Calculated properties

With r2SCAN+rVV10, we obtain for orthorhombic La<sub>3</sub>YSe<sub>4</sub> (Cmmm) (remark: metallic, and in good metals electrons carry most of the heat) a K/G of 2.28, a compressional wave velocity of 4.43 km s⁻¹, a v<sub>t</sub> of 2.33 km s⁻¹, a mean sound velocity v<sub>m</sub> of 2.61 km s⁻¹, a Debye temperature θ<sub>D</sub> of 259 K and a minimum lattice thermal conductivity κ<sub>min</sub> of 0.56 W m-1 K-1.
With r2SCAN meta-GGA, we obtain for cubic ScIrBi (F-43m) a DOS at E<sub>F</sub> of 0.80 per eV per atom.